Computed values

DFT-HSE06 predicts that Cd on Sn's site in rutile SnO2 (P42/mnm) (charge 0, spin 1, about D2h symmetry, nucleus: Sn with 6 O at 2.06 to 2.07 Å, 4.21 Å from the atom with the most spin, mean of 8 alike) (remark: the isotropic part lacks core polarization) has a ¹¹⁹Sn isotropic hyperfine parameter of 11.2 MHz and an anisotropic ¹¹⁹Sn hyperfine coupling constant b (A∥ = a + 2b) of -0.23 MHz.